Simulation summary

We ran PBEsol on the (11-20) surface of Zn4SSe3 (P3m1) (9.8 Å film) and found that its electron affinity is 3.72 eV. We ran r2SCAN on the (10-11) surface of MgBe2N2 (P-3m1) (film 6.8 angstroms in thickness) and found that its electron affinity is 1.07 eV. When the (010) surface of SrMgH4 (Cmc2_1) (film 19.9 angstroms in thickness) is calculated with HSE06, the electron affinity is 1.66 eV. We ran r2SCAN+SOC on the (10-10) surface of Ca2Pd (P-62m) (film 6.8 angstroms in thickness) and found that its electron affinity is 2.68 eV. When the (100) surface of Cs2NbSeCl5 (I4mm) (film 3.6 angstroms in thickness) is calculated with PBEsol, the electron affinity is 4.29 eV. When the (010) surface of In3P2As (Cc) (18.9 Å film) is calculated with PBEsol, the electron affinity is 4.33 eV. When the (100) surface of Ca2SnTe3 (Immm) (film 8.9 angstroms in thickness) is calculated with PBEsol, the electron affinity is 3.06 eV. When the (010) surface of HgZn3SSe3 (Cm) (film 6.0 angstroms in thickness) is calculated with EV93, the electron affinity is 3.50 eV. When the (11-20) surface of Ba4SSe3 (R-3m) (film 11.5 angstroms in thickness) is calculated with HISS, the electron affinity is 1.83 eV. When the (100) surface of Ba4BiI5 (Immm) (10.3 Å film) is calculated with r2SCAN, the electron affinity is 2.16 eV. We ran r2SCAN+D3(BJ) on the (10-10) surface of MgS (P6_3mc) (film 10.4 angstroms in thickness) and found that its electron affinity is 3.58 eV. When the (001) surface of scheelite-type CaMoO4 (I4_1/a) (film 5.7 angstroms in thickness) is calculated with PBEsol, the electron affinity is 3.73 eV.